When Ag1 In1 Se1 Te1 (Pmm2, orthorhombic) is calculated with r2SCANh (remark: doubtful: it includes the strain energy of another functional's geometry), the ΔH$_{mix}$ relative to AgInTe$_{2}$ (P$\bar{4}$m2) and AgInSe$_{2}$ (P$\bar{4}$m2) is 14.38 meV per atom.